DFT results

Ru growth on Ru(10-15) by thermal ALD, half-cycle A: Ru(tmm)(CO)<sub>3</sub>, half-cycle B: HCOOH, doses: 10 Pa for 2 s then 100 Pa for 10 s, with 5 s purges, tmm: trimethylenemethane by a mean-field microkinetic model on RPBE//rev-vdW-DF2 (worse than guessing on published processes) (remark: this model missed its lab check; every site acts as a step edge in the model; the precursor already loosens a ligand as it lands; the model has no sink for the precursor's carbon, so any that stays limits growth; no sign that the precursor is stable; near this end, the cycles swing, perhaps falsely, and their mean is taken) → ALD window upper limit (scan range 50–400 °C) 400 °C
thermal ALD of Rh on Rh(111) using RhF<sub>6</sub> and SiH<sub>4</sub>, doses: 10 Pa for 2 s then 100 Pa for 10 s, with 5 s purges by a mean-field microkinetic model on r2SCAN+rVV10//rev-vdW-DF2 (worse than guessing on published processes) (remark: this model missed its lab check; some by-products' volatility is assumed; saturation is unsure, as dense layers rebuild the surface; the slab's lower magnetic state isn't used) → ALD window upper limit (scan range 50–400 °C) 400 °C